DFT results

r²SCAN+rVV10 predicts that the reaction GeH4(g) → GeH3* + H* (dissociative adsorption) at the two atoms of one dimer (bare Si and bare Si) on clean Ge(001)-(2×1) with a top layer of Si (cell cross-section 2.56 nm² parallel to the surface) (remark: not checked against measurements) has an adsorption energy before reaction (negative if bound) of -0.46 eV and a reaction energy (from the separated reactants to the product) of -2.42 eV.
HSE06-D3(BJ)//r²SCAN+rVV10 predicts that the ligand transfer F* + CCl4 → Cl* + CFCl3, which hands Cl to a top Al atom (originally bonded to 6 F) on α-AlF3(01-12) at its sixfold site (1.92 nm² cell) (remark: not checked against measurements) has an adsorption energy before reaction (negative if bound) of -0.56 eV, a reaction energy (from the separated reactants to the separated products) of 0.07 eV, a reaction energy (from the separated reactants to the adsorbed products, before desorption) of -0.48 eV and a desorption energy of the gaseous product of 0.55 eV.
rev-vdW-DF2//r²SCAN+rVV10 gives the reaction N-H* + SiMe3Cl → N-SiMe2Cl* + CH4 (first ligand exchange) on β-Si$_{3}$N$_{4}$(0001) with 6.0 surface NH$_{2}$ and 6.0 surface NH species per square nanometre (cell cross-section 1.50 nm² parallel to the surface) (remark: not checked against measurements) an adsorption energy before reaction (negative if bound) of -0.40 eV, a reaction energy (from the separated reactants to the separated products) of -1.00 eV, a reaction energy (from the separated reactants to the adsorbed products, before desorption) of -1.14 eV and a desorption energy of the gaseous product of 0.14 eV.
r²SCAN+rVV10 gives the ligand transfer F* + Hhfac → hfac* + HF, which hands hfac to a top La atom (originally bonded to 9 F) on LaF$_{3}$(0001) surface (simulation cell with a 1.33 nm² cross-section parallel to the surface) (remark: not checked against measurements) an adsorption energy before reaction (negative if bound) of -1.23 eV, a reaction energy (from the separated reactants to the separated products) of -0.36 eV and a reaction energy (from the separated reactants to the adsorbed products, before desorption) of -0.42 eV.
RPBE//r²SCAN+rVV10 gives the reaction GeH4(g) → GeH3* + H* (dissociative adsorption) at the two atoms of one dimer (bare Si and bare Si) on otherwise Cl-terminated Si(001)-(2×1) (cell cross-section 2.36 nm² parallel to the surface) (remark: not checked against measurements) an adsorption energy before reaction (negative if bound) of -0.08 eV and a reaction energy (from the separated reactants to the product) of -1.79 eV.
rev-vdW-DF2//r²SCAN+rVV10 predicts that the etch step *Ti + *OH + HF(g) → *Ti-F + H2O(g) (HF turning OH into H2O; once the site has reacted with 1 HF) on bare anatase TiO2(101) (1.16 nm² cell) (remark: not checked against measurements) has an adsorption energy before reaction (negative if bound) of -0.68 eV, a reaction energy (from the separated reactants to the separated products) of -0.13 eV and a reaction energy (from the separated reactants to the adsorbed products, before desorption) of -0.86 eV.
HSE06-D3(BJ)//r²SCAN+rVV10 with a ωB97M-V cluster correction gives the etch step (*O)3Si(SH) + HF(g) → (*O)3SiF + H2S(g) (HF replacing SH) on α-cristobalite SiO$_{2}$ cut along the (101) plane and hydroxylated to 4.9 Q³ Si–OH groups per nm² (computational cell spanning 1.63 nm² in the surface plane) (remark: not checked against measurements) an adsorption energy before reaction (negative if bound) of -0.45 eV, a reaction energy (from the separated reactants to the separated products) of -0.69 eV, a reaction energy (from the separated reactants to the adsorbed products, before desorption) of -0.99 eV and a desorption energy of the gaseous product of 0.29 eV.
r²SCAN+rVV10 gives the reaction NH3(g) → NH2* + H* (dissociative adsorption; NH2 goes to the Al atom and H to the N atom) at two bonded surface atoms (bare Al and bare N) on clean AlN(11$\bar{2}$0) surface (cell cross-section 1.07 nm² parallel to the surface) (remark: not checked against measurements) an adsorption energy before reaction (negative if bound) of -1.99 eV and a reaction energy (from the separated reactants to the product) of -1.61 eV.